{"compound": "gaseous La(NHMe)3", "system": "name: tris(methylamido)lanthanum", "method": "ωB97M-V without VV10//ωB97X-D3(BJ)", "remark": "not checked against measurements", "mean static electronic polarizability [Å³]": 17.2}
{"compound": "gaseous Hf(OMe)4(PMe3)", "system": "name: tetramethoxo(trimethylphosphine)hafnium", "method": "ωB97M-V without VV10//ωB97X-D3(BJ)", "remark": "not checked against measurements", "mean static electronic polarizability [Å³]": 26.2}
{"compound": "gaseous NbF4(OiPr)", "system": "name: tetrafluoro(isopropoxo)niobium", "method": "ωB97M-V without VV10//ωB97X-D3(BJ)", "remark": "not checked against measurements", "mean static electronic polarizability [Å³]": 12.3}
{"compound": "gaseous La(NH2)(NMe2)2", "system": "name: amidobis(dimethylamido)lanthanum", "method": "ωB97M-V without VV10//ωB97X-D3(BJ)", "remark": "not checked against measurements", "mean static electronic polarizability [Å³]": 19.8}
{"compound": "gaseous SnCl3(hfac)", "system": "name: trichloro(hexafluoroacetylacetonato)tin", "method": "ωB97M-V without VV10//ωB97X-D3(BJ)", "remark": "not checked against measurements", "mean static electronic polarizability [Å³]": 22.5}
{"compound": "gaseous Pt(CO)3(CNMe)", "system": "name: tricarbonyl(methyl isocyanide)platinum", "method": "ωB97M-V without VV10//ωB97X-D3(BJ)", "remark": "not checked against measurements", "mean static electronic polarizability [Å³]": 17.7}
{"compound": "gaseous Hf(SiCl3)(NMe2)3", "system": "name: tris(dimethylamido)(trichlorosilyl)hafnium", "method": "ωB97M-V without VV10//ωB97X-D3(BJ)", "remark": "not checked against measurements", "mean static electronic polarizability [Å³]": 32.0}